DFT-LDA predicts that Sn2ZrS5Se (P3m1) has a reciprocal of the direction-averaged inverse hole effective mass of 0.582 m0.